DFT results

low-density amorphous InGaZnO4 (5.24 g/cm³) with one O atom replaced by F (O site, d(Ga–O) = 1.82, 1.89 Å and d(Zn–O) = 2.03 Å in the defect-free cell) was studied in r²SCAN (remark: a learned potential made the glass; not checked against measurements; one site in one model), where its O-vacancy filling reaction energy vs. ½F2 (q_empty = 0, q_filled = +1, EF at CBM, favorable below zero) equals -4.75 eV and its O-vacancy filling reaction energy vs. ½F2 (q_empty = +2, q_filled = +1, EF at CBM, favorable below zero) equals -4.16 eV.